Simulation summary

Within MACE-MPA-0 (machine-learned potential), ordered Ge<sub>0.625</sub>Si<sub>0.375</sub> (P-4m2) is found to have a VRH shear modulus G of 44.96 GPa, a Hill-averaged Young's modulus of 113.3 GPa, a C<sub>11</sub> of 147.9 GPa, a C<sub>12</sub> of 31.18 GPa, a C<sub>13</sub> of 57.47 GPa and a C<sub>33</sub> of 120.0 GPa. V<sub>2</sub>FeGaN (P4/mmm) was studied in GGA-PBEsol, where its total magnetic moment per atom equals 0.33 Bohr magnetons per atom. orthorhombic Ni<sub>2</sub>Ge was studied in GGA-PBEsol, where its mean atomic volume equals 11.5 Å3/atom. Within GGA-PBEsol, Li<sub>2</sub>CdSn (F-43m) (remark: without LO-TO splitting) is found to have a highest phonon wavenumber at q = 0 (without LO–TO splitting) of 296 1/cm. ZnSe (P6<sub>3</sub>mc) (constrained to the ZnS lattice) was studied in GW (G0W0@PBE), where its computed bandgap energy equals 2.97 eV. In experiments on unstrained ZnSe (zincblende, F-43m), the band gap is 2.7 eV (298 K). Within GGA-PBEsol, La<sub>6</sub>Pt<sub>2</sub>Au (P-31m) is found to have an average DOS within approximately ±0.2 eV of the Fermi level of 1.494 states/eV per atom. MnNi<sub>7</sub> (Cmmm) (constrained to the MnPd<sub>7</sub> lattice) was studied in optPBE-vdW, where its total magnetic moment per atom equals 1.05 Bohr magnetons per atom. Au<sub>2</sub>CdGeTe<sub>4</sub> (Amm2) was studied in GGA-PBEsol, where its mean atomic volume equals 31.0 Å3/atom.